Calculated properties

The hydrogen-hydrogen pair (Hᵢ–Hᵢ) in 2H-WSe₂ (2H polytype, at the measured lattice, charge 0, Ci but nearly C2h symmetry, local vibrational mode: the 3rd highest of 5, mainly a rattling of the whole H2 molecule) was studied in r2SCAN, where its mode kinetic energy fraction on the second of the defect's two H atoms equals 0.49, its proportion of the vibrational mode's kinetic energy carried by one atom of the defect's hydrogen pair equals 0.48 and its vibration angle from the c-axis for the other defect H atom equals 87 degrees.
single Hf atom on freestanding pristine monolayer 1H-MoTe₂ was studied in RPBE on r²SCAN+rVV10 geometries (remark: not checked against measurements; the top is a crossing of two electronic states; assumes that the spin changes freely), where its through-sheet diffusion barrier from the deepest site equals 3.70 eV.
Within LAK on r²SCAN geometries, an O atom (neighbours Zn at 2.04 Å (which has 4 O), In at 2.21 Å (5 O), In at 2.26 Å (5 O), In at 2.34 Å (6 O); 3.02 Å from the defect) at an O vacancy (charge +1; the missing O was bonded to 2 In and 3 Zn; nearest metals Zn at 1.9 Å, In at 2.2 Å, Zn at 2.4 Å, Zn at 2.6 Å and In at 2.6 Å) in amorphous indium zinc oxide with an atomic In:Zn ratio of 1:1 (remark: a learned potential made the glass; it may ionize in a larger cell; this form is never the stable one in HSE06) is found to have an integrated s spin density within the atom's PAW sphere of 0.005 electrons and an α minus β p-electron population in the atom's PAW sphere of 0.047 electrons.
silver-doped tetragonal ZrO₂ (space group P42/nmc) with Ag on 6.25% of its cation sites and compensating vacancies on 4.69% of its O sites (zero pressure, one Zr₃₀Ag₂O₆₁ SQS) was studied in r²SCAN+rVV10 (remark: not checked against measurements), where its K_VRH equals 156 GPa and its VRH shear modulus equals 53 GPa.